Q: What does PBEsol give for a (11$\bar{2}$0)-oriented CSi$_3$ surface [P3m1] (6.7 Å film)?
A: The surface energy per unit area is 0.80 J m-2.